Computed values

At the r2SCAN+rVV10 shifted to the HSE06 gap level, Na₇Al₂Sb₅ (space group P2₁/m) shows a calculated E_onset − Eg of 0.65 eV, a photon energy at which the direct absorption coefficient reaches 10 μm⁻¹ of 2.10 eV, a coefficient of direct absorption for 589 nm light of 10 per μm and a photovoltaic efficiency limit of a 0.5 μm film from direct optical transitions of 14.7 %. At the r2SCAN + SOC level, Sr₃PbSe₄ (space group Pmmm) shows a r2SCAN gap with SOC of 1.75 eV. According to r2SCAN + SOC, C₁₀H₈CdCl₂I₂N₂ (space group P2₁/c) has a spin splitting of the valence band of 0.00 meV, a k-linear spin-splitting coefficient of the valence band of 0.00 eV Å, a spin splitting ΔCB of 0.00 meV and a k-linear conduction-band spin-splitting coefficient of 0.00 eV Å. According to DFT-r2SCAN, Pd2Zn (space group Pnma) has a N(EF) of 0.23 per eV per atom. According to DFT-r2SCAN, Ba2H3At (space group P-3m1) has an electron effective mass m* of 0.60 m_e. According to r2SCAN+rVV10, CuAs₄S₃Cl (space group Pbcm) has a mean Bader effective charge QB of Cu of 0.62 e, a mean Bader effective charge QB of As of 0.46 e, a mean Bader effective charge QB of S of -0.60 e and a mean Bader effective charge QB of Cl of -0.66 e. At the r2SCAN shifted to the HSE06 gap level, Cs₂Al₂O(AsO₄)₂ (space group P-1) shows a RI at 589 nm (vibration direction 21° from a) of 1.60, a refractive index at 589 nm in a direction 42° from the b axis of 1.61 and a 589 nm refractive index for polarization 46° off the c-axis of 1.63. At the DFT-r2SCAN level, AlTa₄S₈ (space group P6₃/mmc) shows a spectral position of the reflectivity minimum of 700 nm and a minimum reflectance of the dip of 26 %. At the DFT-r2SCAN level, Ba₂Pd₃As₅ (space group Ibam) shows a main component Vzz of the EFG tensor at Ba of 4.75 ×10²¹ V/m², an EFG asymmetry parameter η at the Ba site of 0.35, a magnitude of CQ(Ba) of 27.1 MHz and a highest pure quadrupole resonance frequency of barium of 13.8 MHz. According to DFT-HSE06, La5Sn3As (space group P63/mcm) has a calculated Eg^SOC of 0.00 eV. At the DFT-r2SCAN level, L21 ScAu₂In shows a 5p-projected electron count per In site in the occupied bands of 2.7 and a DOS-weighted average of E − EF over occupied In 5p states of -3.48 eV. According to r2SCAN shifted to the HSE06 gap, AgNbO₃ (space group R3c) has a photon energy at which the direct absorption coefficient reaches 1 μm⁻¹ of 3.56 eV, a calculated E_onset − Eg of 0.08 eV, a photon energy at which the direct absorption coefficient reaches 10 μm⁻¹ of 3.81 eV, a coefficient of direct absorption for 589 nm light of 0.00 per μm and a photovoltaic efficiency limit of a 0.5 μm film from direct optical transitions of 1.0 %. At the r2SCAN+rVV10 level, Hg₃NbF₆ (space group P-31m) shows a volume-specific absorption cross-section σ_abs/V of a small sphere in H₂O (400–700 nm) of 79 μm²/μm³ and a volume-specific absorption cross-section σ_abs/V of a small sphere in H₂O (700–1350 nm) of 0.95 μm²/μm³. At the DFT-r2SCAN level, Cu2HfSeS2 (space group C2/m) shows a volume of 19.1 Å3/atom. According to DFT-r2SCAN, HfNiCu (space group Cmcm) has an unscreened Drude ħω_p of 4.79 eV, an unscreened plasma energy (minimum over polarisation directions) of 4.12 eV, a first (lowest) plasmon energy of 15.32 eV, a −Re(ε)/Im(ε) at a wavelength of 633 nm of 0.09, a solar absorptivity of the opaque material of 39 % and a visible light transmittance of a 10 nm film of 25 %. At the r2SCAN+rVV10 level, SrAg₂Sb₂ (space group P4/nmm) shows a ΔEf of -0.49 eV per atom. According to DFT-r2SCAN, NaPH (space group P1) has a mean atoms-in-molecules (AIM) basin volume for Na of 10.5 Å3, a mean atoms-in-molecules (AIM) basin volume for P of 34.8 Å3 and a mean atoms-in-molecules (AIM) basin volume for H of 11.5 Å3. At the DFT-r2SCAN level, La₂AgGa (space group Fm-3m) shows a saturation magnetic polarisation Js of 0.029 T and a spin polarization at the Fermi level of 35 %. At the r2SCAN+rVV10 level, LiPdPaTe₃ (space group P2₁/m) shows a ΔEf of -0.92 eV per atom. According to r2SCAN + SOC, ZnBeSe₂ (space group Cm) has a VB split-off energy of 0.39 eV, a spin splitting of the valence band of 0.00 meV, a k-linear spin-splitting coefficient of the valence band of 0.22 eV Å and a spin splitting ΔCB of 0.00 meV. At the r2SCAN+rVV10 level, AgCuPSe4 (space group I-4) shows an interband ε2 at 3 eV of 3.3 and an interband ε2 at 5 eV of 6.4. According to DFT-r2SCAN, CuAg12Au3 (space group P4/mmm) has an Ag–Ag nearest-neighbor distance of 2.81 Å, a Cu–Ag nearest-neighbor distance of 2.81 Å and an Ag–Au nearest-neighbor distance of 2.89 Å. According to DFT-r2SCAN, La3Pd6Zn2Al (space group P-3m1) has a stiffness matrix element C11 of 125 GPa, a stiffness matrix element C12 of 68.7 GPa, a stiffness matrix element C13 of 46.0 GPa, a stiffness matrix element C33 of 101 GPa, a stiffness matrix element C44 of 1.8 GPa and a stiffness matrix element C14 of 7.1 GPa. According to DFT-r2SCAN, Ca₆Ag₅Bi (space group Immm) has an elastic shear modulus of 20.9 GPa, a modulus of elasticity in tension of 53.4 GPa, a Poisson's ratio of 0.28, a mass density of 5.27 g/cm3, a K of 40.5 GPa and a Ranganathan–Ostoja-Starzewski anisotropy index of 0.08.